Computed values

compound & case & theory & remark & H dissociation energy to interstitial H 5.0 Å into a-InGaZnO₄, E_F at mid-gap of a-InGaZnO₄ [eV] & binding energy of H relative to interstitial H at 5.0 Å into the amorphous InGaZnO₄, positive for bound, E_F at the a-InGaZnO₄ CBM [eV] \\
\hline
N-for-O substitution with extra H near the interface of a-SiO₂ capping a-InGaZnO₄ (model 2) & in the amorphous InGaZnO₄, 3.5 Å away from interface 2 & r2SCAN & one site in one model; not checked against measurements & 0.83 & 0.83 \\